DFT results

r2SCAN+D3(BJ)-ATM gives a neutral As-on-N antisite (next to 1 Al and 3 Ga) in Ga3AlN2As2 (space group Pm) (32-atom cell) a N(E) within ~0.4 eV of EF of 0.075 states/eV per atom.

DFT-LDA predicts that the point defect Hg(Ga) in Ca-Ag-Ga compound Ca3Ag3Ga (space group P-1, no. 2) (1 of 4 replaced) (remark: doubtful: it includes the strain energy of another functional's geometry) has an energy of substitution of -0.07 eV.